WSeS (tungsten sulfide selenide) (space group #164), superlattice with a 2 + 2 repeat / r²SCAN+D3(BJ) / mean clamped-ion dielectric constant: 11.32 / directionally averaged long-wavelength refractive index: 3.365
2H-tungsten(IV) selenide / r²SCAN+D3(BJ) / mean clamped-ion dielectric constant: 11.82 / directionally averaged long-wavelength refractive index: 3.438; vs expt.: refractive index = 4.5 (at 589 nm, only one index listed)
HfZrO4 (hafnium zirconate) (space group #119), superlattice with a 1 + 1 repeat / DFT-PBE / mean clamped-ion dielectric constant: 4.258
Mo2S3Se (space group P3m1) / PBE+D3(BJ) / mean clamped-ion dielectric constant: 13.28 / directionally averaged long-wavelength refractive index: 3.644
LaYO3 (lanthanum yttriate) (space group #164), superlattice with a 2 + 2 repeat / DFT-PBEsol / mean clamped-ion dielectric constant: 4.738 / directionally averaged long-wavelength refractive index: 2.177 / double refraction (n_e − n_o): -0.020
NaAgCl2 (space group #123), superlattice with a 1 + 1 repeat / DFT-PBEsol / mean clamped-ion dielectric constant: 4.022 / directionally averaged long-wavelength refractive index: 2.006
Th2N2BrCl (space group P21/m), 2 + 2 superlattice / DFT-PBEsol / mean clamped-ion dielectric constant: 6.390 / directionally averaged long-wavelength refractive index: 2.528
In2AlGaO6 (space group R3), 1 + 1 superlattice / DFT-PBE / mean clamped-ion dielectric constant: 4.497 / directionally averaged long-wavelength refractive index: 2.121
titania (anatase) / DFT (LDA) / mean clamped-ion dielectric constant: 6.799; vs expt.: electronic permittivity = 6.25 (anatase, single crystal, from square of refractive index)